DFT results

[rev-vdW-DF2] Y8GaTe4S3 (R-3m, #166), Se on the Te site (SeTe) (site 1 of 2), substitution level 1/8: electronic density of states near the Fermi level (within about 0.4 eV) = 0.399 states/eV per atom
[optB88-vdW] AuGaS2(11-20) surface (R-3m, #166), 7.2 Å slab: ionization potential = 6.27 eV
[DFT-r2SCAN] La2Ni3MnGe4 (P-4m2, #115), In on the Ge site (InGe) (site 1 of 3), substitution level 1/16: electronic density of states near the Fermi level (within about 0.4 eV) = 0.537 states/eV per atom, spin polarisation near the Fermi level = 1.46 %, total spin magnetic moment of the cell = 15.04 μ_B, largest local magnetic moment (spin contribution) = 3.831 μ_B
[DFT-HSE06] BaAu2P4 (Fddd, #70), Sb on the P site (SbP), substitution level 1/16: calculated largest gap near E_F = 0.737 eV, calculated occupied-unoccupied gap = 0.737 eV
[WC] RhBiS (P2_13, #198): calculated largest gap near E_F = 0.406 eV, calculated occupied-unoccupied gap = 0.406 eV
[DFT-r2SCAN] Pt3Ni2CuAl6 (Cmmm, #65), neutral vacancy on the Al sublattice (VAl) (next to 6 Al, 4 Ni and 4 Pt), supercell size: 24 atoms: electronic density of states near the Fermi level (within about 0.4 eV) = 0.362 states/eV per atom
[DFT-PBEsol] Cu8Ti2Pt (C2/m, #12): electronic density of states near the Fermi level (within about 0.4 eV) = 0.642 states/eV per atom, spin polarisation near the Fermi level = 3.66 %, largest local magnetic moment (spin contribution) = 0.229 μ_B, mixing energy relative to Cu8Ti3 and Cu8Pt3 in the C2/m structure = -0.765 meV per atom
[DFT-r2SCAN] Pb3SnS2Se2 (Cmmm, #65), neutral vacancy on the Pb sublattice (VPb) (next to 2 S and 4 Se), supercell size: 32 atoms: average outward breathing displacement of the defect's nearest neighbours = 0.140 Å, largest atomic shift in the host crystal = 0.448 Å
[PBEsol+DMFT] ordered CoGa0.5Al0.5(110) surface (Fm-3m, #225), 4.0 Å slab: maximum dynamically screened moment of a d shell in the paramagnetic state = 0.593 μ_B, maximum short-time (τ = 0) d-shell moment = 1.461 μ_B, mass enhancement factor = 2.151
[DFT-PBEsol] Ta2NbMo8 (C2/m, #12): electronic density of states near the Fermi level (within about 0.4 eV) = 0.528 states/eV per atom, Hill-averaged shear modulus G_H = 111.2 GPa, aggregate Young's modulus Y (VRH) = 291.8 GPa, polycrystalline Poisson's ratio ν (Hill average) = 0.312, longitudinal sound velocity v_l (polycrystalline) = 5.915 km s⁻¹, S-wave velocity of the polycrystalline material = 3.093 km s⁻¹
[DFT (LDA)] Sc4InGeC2 (P-6m2), (11-20) surface, 8.2 Å film: workfunction = 3.12 eV
[optB86b-vdW] MgZrSb2(10-10) surface (P-3m1, #164), 14.1 Å slab: electronic density of states near the Fermi level (within about 0.2 eV) = 0.354 states/eV per atom